{"formula": "CdCr2Te4", "sg": "Fd-3m, #227", "xc": "r²SCAN", "maximum magnetic moment on an individual atom [μ_B]": 3.18, "volume magnetization μ0M [T]": 0.35, "FM stabilisation energy against the most favourable competing order [meV per magnetic atom]": 18}
{"formula": "Ca3O6Te", "sg": "R-3, #148", "case": "temperature: 300", "xc": "Boltzmann equation in PET-MAD, on a structure that the potential relaxed and DFT didn't", "mean lattice thermal conductivity κL at 300 K (BTE, machine learning potential) [W/(m·K)]": 8.88, "lattice thermal conductivity along the most conductive direction at 300 K from the Boltzmann transport equation with a machine-learned potential [W/(m·K)]": 9.35, "lattice contribution to the thermal conductivity at 300 K, minimized over direction (Boltzmann equation, ML interatomic potential) [W/(m·K)]": 7.94, "highest-to-lowest directional ratio of lattice thermal conductivity κl at 300 K obtained by solving the BTE with a machine learning potential (MLP)": 1.18, "isotopically pure mean κL at 300 K (MLIP, BTE) [W/(m·K)]": 8.97, "mean relative phonon linewidth at 300 K (BTE, machine-learning potential) [%]": 1.32}
{"formula": "Bi2Pd2Sr", "sg": "P2_1/m, #11", "case": "(100) surface", "xc": "r2SCAN+rVV10", "γ_surf [J/m^2]": 0.76}
{"formula": "BaGe5", "sg": "Imma, #74", "case": "(001) surface", "xc": "r²SCAN", "WF [eV]": 2.04}
{"formula": "Cu2ScO4", "sg": "C2/c", "xc": "r2SCAN+U", "crystal density [g/cm^3]": 5.66, "energy relative to the most stable decomposition products [meV per atom]": 33}
{"formula": "K5CoO2Se", "sg": "P4/mmm", "xc": "r2SCAN+rVV10", "magnetic moment [μ_B/atom]": 0.00}
{"formula": "CuGeS7Sm3", "sg": "P6_3, #173", "xc": "r²SCAN", "enthalpy of formation [eV/atom]": -1.71}
{"formula": "kesterite Cu2MgS4Sn", "case": "temperature: 300", "xc": "r2SCAN+rVV10", "maximum directional lattice thermal conductivity at 300 K from the Boltzmann transport equation with r2SCAN [W/(m·K)]": 6.95, "isotopically pure average lattice thermal conductivity at 300 K (r2SCAN, BTE) [W/(m·K)]": 6.82, "four-phonon (4ph) share of scattering among the phonons responsible for heat transport at 300 K from the Peierls–Boltzmann equation in r2SCAN [%]": 17.9, "Λ at κ_cum/κL = 0.5 (r2SCAN phonon BTE, 300 K) [nm]": 164.4, "BTE-calculated LTC along the a axis at 300 K using r2SCAN [W/(m·K)]": 6.95, "κ_lat,b (300 K, BTE, r2SCAN) [W/(m·K)]": 6.95}
{"formula": "LaLiTe2", "sg": "R-3m, #166", "xc": "r²SCAN", "average volume per atom [Å³/atom]": 32.1}
{"formula": "Se4SnSrZn", "sg": "Ama2, #40", "case": "(100) surface", "xc": "r2SCAN+rVV10", "γ_surf [J/m^2]": 0.53}
{"formula": "AgIn5Te8", "sg": "P-42m, #111", "xc": "r²SCAN", "elastic shear modulus [GPa]": 14, "modulus of elasticity in tension [GPa]": 35}
{"formula": "Ta3Mo", "sg": "Immm", "case": "(110) surface", "xc": "r²SCAN", "WF [eV]": 4.24}